In the lab, Ni3Fe (Pm-3m) shows a saturation moment per atom of 1.2 μB (Cu3Au type, 0 K, ordered state). According to PBEsol, L12 Ni3Fe (Pm-3m) has a net magnetization of 1.18 μB per atom.